Computed values

When BaRuN3 (Cmcm) is calculated with OFR2, the density of states N(E) averaged over approximately E_F ± 0.2 eV is 0.331 states/eV per atom and the total-energy difference E − E_Pmc21 is -60.54 meV atom⁻¹.
When Co2PtCu2 (R-3m) (on the lattice of Co2NiCu2) is calculated with r2SCAN, the density of states N(E) averaged over approximately E_F ± 0.2 eV is 0.665 states/eV per atom, the near-E_F spin polarization is -61.20 % and the maximum atom-resolved spin moment is 1.853 Bohr magnetons.
When CaLu2TiP4 (P2/m) is calculated with vdW-DF-cx, the density of states N(E) averaged over approximately E_F ± 0.2 eV is 0.192 states/eV per atom.
We ran PBEsol on ZrSc2Ti3Sn3 (Amm2) and found that its density of states N(E) averaged over approximately E_F ± 0.2 eV is 1.148 states/eV per atom, its modulus of rigidity (Hill average) is 45.57 GPa, its Young's modulus (Voigt–Reuss–Hill average) is 118.8 GPa, its Poisson's ratio (Voigt–Reuss–Hill average) is 0.304, its polycrystalline longitudinal sound velocity is 5.141 km/s and its transverse sound velocity v_t of the polycrystalline aggregate is 2.728 km/s.